Q: What does r²SCAN give for Y₃CBi (131) (space group Cmcm)?
A: The surface energy is 0.8 J/m2.

Task: estimate the r²SCAN result for A15 Nb₃Ga (100) (space group Pm3̄n).
Answer: surface energy 2.2 J/m2

Q: What does r²SCAN give for AgIn₂AsS₂ (010) (space group Cc)?
A: The surface energy is 0.5 J/m2.

Task: estimate the r²SCAN result for intermetallic YRh₅ (0001) (space group P6/mmm).
Answer: surface energy 2.1 J/m2